First-principles data

Formula	Space group	System	Theory	Total magnetic moment per atom [μB per atom]	experiment
Ni4CoFe	Pmm2	-	rev-vdW-DF2	1.10	-
rhombohedral FeLaO3	-	+2.4% biaxial strain in the (0001) plane	sX-LDA	1.00	unstrained FeLaO3 (orthorhombic perovskite, Pnma): saturation moment per atom = 0.0088 μB (single crystal, in a saturating field, weak ferromagnetic moment of canted antiferromagnet)
Rh4FeGe3	P4/mmm	-	rev-vdW-DF2	0.45	-
PtPdEuCaGe6	Amm2	-	HSEsol	0.69	-